HSE06 ΔSCF on r2SCAN+rVV10 geometries gives a Zr atom (in C6H18N3Zr; bonded to 3 N, and to 3 O of the surface) of reacted Zr(NMe2)4 (split into C6H18N3Zr (on O and Zr) and C2H6N (on Zr)) on clean (1̄11) face of ZrO₂ in the monoclinic phase (areal coverage of 0.75 per square nanometer) (remark: its lab check passed, but had no case like this; other products may be lower; less sure for a transition metal in a compound) a core-level Zr 3d5/2 binding-energy shift (relative to the substrate's own line) of -0.58 eV.